r2SCAN+rVV10 and r2SCAN run on AgCd2GaSe4 in I-42m finished: piezoelectric stress coefficient e33 maximized over crystal orientation = 0.25 C/m², maximum d33 over all directions = 5.5 pC/N, maximum shear piezoelectric coefficient d = 11.6 pC/N, hydrostatic d coefficient magnitude = 0.0 pC/N, maximum longitudinal g coefficient = 59.8 mV m/N, (k_t²)_max = 0.8 %
r2SCAN+U and HSE06 run on BaMnTeO6 in P312 finished: piezoelectric stress coefficient e33 maximized over crystal orientation = 0.32 C/m², maximum d33 over all directions = 3.4 pC/N, maximum shear piezoelectric coefficient d = 7.8 pC/N, hydrostatic d coefficient magnitude = 0.0 pC/N, maximum longitudinal g coefficient = 31.5 mV m/N, (k_t²)_max = 0.4 %
r2SCAN+rVV10 and r2SCAN run on ordered CdSe0.8S0.2 in P3m1 finished: piezoelectric stress coefficient e33 maximized over crystal orientation = 0.37 C/m², maximum d33 over all directions = 8.7 pC/N, maximum shear piezoelectric coefficient d = 13.5 pC/N, hydrostatic d coefficient magnitude = 0.3 pC/N, maximum longitudinal g coefficient = 94.5 mV m/N, (k_t²)_max = 1.8 %
DFT (r2SCAN) run on half-Heusler ScPdSb in F-43m finished: piezoelectric stress coefficient e33 maximized over crystal orientation = 0.18 C/m², maximum d33 over all directions = 1.5 pC/N, maximum shear piezoelectric coefficient d = 2.6 pC/N, hydrostatic d coefficient magnitude = 0.0 pC/N, maximum longitudinal g coefficient = 8.6 mV m/N, (k_t²)_max = 0.1 %
r2SCAN+rVV10 and r2SCAN run on W3MoTe2Se6 in P-6m2 finished: piezoelectric stress coefficient e33 maximized over crystal orientation = 0.09 C/m², maximum d33 over all directions = 0.6 pC/N, maximum shear piezoelectric coefficient d = 1.2 pC/N, hydrostatic d coefficient magnitude = 0.0 pC/N, maximum longitudinal g coefficient = 4.1 mV m/N, (k_t²)_max = 0.0 %
r2SCAN+rVV10 and r2SCAN run on 3R-tungsten diselenide finished: piezoelectric stress coefficient e33 maximized over crystal orientation = 0.35 C/m², maximum d33 over all directions = 2.2 pC/N, maximum shear piezoelectric coefficient d = 4.4 pC/N, hydrostatic d coefficient magnitude = 1.7 pC/N, maximum longitudinal g coefficient = 33.1 mV m/N, (k_t²)_max = 0.5 %
DFT (r2SCAN) run on MgAs4 in P4_12_12 finished: piezoelectric stress coefficient e33 maximized over crystal orientation = 0.00 C/m², maximum d33 over all directions = 0.0 pC/N, maximum shear piezoelectric coefficient d = 3.1 pC/N, hydrostatic d coefficient magnitude = 0.0 pC/N, maximum longitudinal g coefficient = 0.0 mV m/N, (k_t²)_max = 0.0 %
DFT (r2SCAN) run on YSc(AsO4)2 in I-4m2 finished: piezoelectric stress coefficient e33 maximized over crystal orientation = 0.21 C/m², maximum d33 over all directions = 1.4 pC/N, maximum shear piezoelectric coefficient d = 3.7 pC/N, hydrostatic d coefficient magnitude = 0.0 pC/N, maximum longitudinal g coefficient = 13.3 mV m/N, (k_t²)_max = 0.2 %
r2SCAN+rVV10 and r2SCAN run on KYGeS4 in P21 finished: piezoelectric stress coefficient e33 maximized over crystal orientation = 0.27 C/m², maximum d33 over all directions = 3.8 pC/N, maximum shear piezoelectric coefficient d = 7.6 pC/N, hydrostatic d coefficient magnitude = 1.1 pC/N, maximum longitudinal g coefficient = 50.6 mV m/N, (k_t²)_max = 1.0 %
DFT (r2SCAN) run on Cd4Al6O12S in I-43m finished: piezoelectric stress coefficient e33 maximized over crystal orientation = 0.21 C/m², maximum d33 over all directions = 2.6 pC/N, maximum shear piezoelectric coefficient d = 4.5 pC/N, hydrostatic d coefficient magnitude = 0.0 pC/N, maximum longitudinal g coefficient = 43.0 mV m/N, (k_t²)_max = 0.5 %
r2SCAN+rVV10 and r2SCAN run on ordered Hg0.25Zn0.75Se in Pmn2_1 finished: piezoelectric stress coefficient e33 maximized over crystal orientation = 0.16 C/m², maximum d33 over all directions = 2.6 pC/N, maximum shear piezoelectric coefficient d = 5.8 pC/N, hydrostatic d coefficient magnitude = 1.0 pC/N, maximum longitudinal g coefficient = 25.6 mV m/N, (k_t²)_max = 0.2 %
DFT (r2SCAN) run on orthorhombic magnesium silicon nitride finished: piezoelectric stress coefficient e33 maximized over crystal orientation = 1.43 C/m², maximum d33 over all directions = 5.9 pC/N, maximum shear piezoelectric coefficient d = 8.1 pC/N, hydrostatic d coefficient magnitude = 0.6 pC/N, maximum longitudinal g coefficient = 61.8 mV m/N, (k_t²)_max = 6.8 %
DFT (r2SCAN) run on half-Heusler TiCoAs finished: piezoelectric stress coefficient e33 maximized over crystal orientation = 0.77 C/m², maximum d33 over all directions = 3.7 pC/N, maximum shear piezoelectric coefficient d = 6.5 pC/N, hydrostatic d coefficient magnitude = 0.0 pC/N, maximum longitudinal g coefficient = 14.8 mV m/N, (k_t²)_max = 0.7 %
r2SCAN+rVV10 and r2SCAN run on LiClO4·3H2O in P6_3mc finished: piezoelectric stress coefficient e33 maximized over crystal orientation = 0.13 C/m², maximum d33 over all directions = 3.6 pC/N, maximum shear piezoelectric coefficient d = 2.5 pC/N, hydrostatic d coefficient magnitude = 4.4 pC/N, maximum longitudinal g coefficient = 67.3 mV m/N, (k_t²)_max = 1.0 %
r2SCAN+rVV10 and r2SCAN run on Ba2S3 in I4_1md finished: piezoelectric stress coefficient e33 maximized over crystal orientation = 0.54 C/m², maximum d33 over all directions = 20.8 pC/N, maximum shear piezoelectric coefficient d = 52.2 pC/N, hydrostatic d coefficient magnitude = 3.5 pC/N, maximum longitudinal g coefficient = 153 mV m/N, (k_t²)_max = 4.5 %
DFT (r2SCAN) run on CaMgNiH4 in P213 finished: piezoelectric stress coefficient e33 maximized over crystal orientation = 0.62 C/m², maximum d33 over all directions = 9.3 pC/N, maximum shear piezoelectric coefficient d = 16.1 pC/N, hydrostatic d coefficient magnitude = 0.0 pC/N, maximum longitudinal g coefficient = 43.1 mV m/N, (k_t²)_max = 1.9 %
DFT (r2SCAN) run on ordered Mg0.75Zn0.25S in P-43m finished: piezoelectric stress coefficient e33 maximized over crystal orientation = 0.31 C/m², maximum d33 over all directions = 4.6 pC/N, maximum shear piezoelectric coefficient d = 7.9 pC/N, hydrostatic d coefficient magnitude = 0.0 pC/N, maximum longitudinal g coefficient = 72.8 mV m/N, (k_t²)_max = 1.5 %
DFT (r2SCAN) run on RbBe2B2O4(BO3) in Pmn2_1 finished: piezoelectric stress coefficient e33 maximized over crystal orientation = 0.18 C/m², maximum d33 over all directions = 1.6 pC/N, maximum shear piezoelectric coefficient d = 5.4 pC/N, hydrostatic d coefficient magnitude = 1.5 pC/N, maximum longitudinal g coefficient = 33.0 mV m/N, (k_t²)_max = 0.4 %
DFT (r2SCAN) run on chalcopyrite zinc tin phosphide finished: piezoelectric stress coefficient e33 maximized over crystal orientation = 0.03 C/m², maximum d33 over all directions = 0.2 pC/N, maximum shear piezoelectric coefficient d = 0.5 pC/N, hydrostatic d coefficient magnitude = 0.0 pC/N, maximum longitudinal g coefficient = 2.0 mV m/N, (k_t²)_max = 0.0 %
r2SCAN+U and HSE06 run on MgNiAl4O8 in R3m finished: piezoelectric stress coefficient e33 maximized over crystal orientation = 0.39 C/m², maximum d33 over all directions = 1.3 pC/N, maximum shear piezoelectric coefficient d = 2.3 pC/N, hydrostatic d coefficient magnitude = 0.3 pC/N, maximum longitudinal g coefficient = 17.2 mV m/N, (k_t²)_max = 0.5 %
DFT (r2SCAN) run on V2O5 (vanadium pentoxide) in Cc finished: piezoelectric stress coefficient e33 maximized over crystal orientation = 0.83 C/m², maximum d33 over all directions = 33.5 pC/N, maximum shear piezoelectric coefficient d = 30.8 pC/N, hydrostatic d coefficient magnitude = 29.5 pC/N, maximum longitudinal g coefficient = 198 mV m/N, (k_t²)_max = 14.8 %
DFT (r2SCAN) run on K2ThF6 in P-62m finished: piezoelectric stress coefficient e33 maximized over crystal orientation = 0.25 C/m², maximum d33 over all directions = 7.0 pC/N, maximum shear piezoelectric coefficient d = 14.1 pC/N, hydrostatic d coefficient magnitude = 0.0 pC/N, maximum longitudinal g coefficient = 127 mV m/N, (k_t²)_max = 1.6 %
r2SCAN+rVV10 and r2SCAN run on In2S3 (indium sulfide) in Cc finished: piezoelectric stress coefficient e33 maximized over crystal orientation = 0.33 C/m², maximum d33 over all directions = 8.4 pC/N, maximum shear piezoelectric coefficient d = 17.5 pC/N, hydrostatic d coefficient magnitude = 1.4 pC/N, maximum longitudinal g coefficient = 105 mV m/N, (k_t²)_max = 2.6 %
r2SCAN+rVV10 and r2SCAN run on ordered GeTe0.5Se0.5 in R3m finished: piezoelectric stress coefficient e33 maximized over crystal orientation = 0.98 C/m², maximum d33 over all directions = 44.7 pC/N, maximum shear piezoelectric coefficient d = 62.2 pC/N, hydrostatic d coefficient magnitude = 25.7 pC/N, maximum longitudinal g coefficient = 237 mV m/N, (k_t²)_max = 18.1 %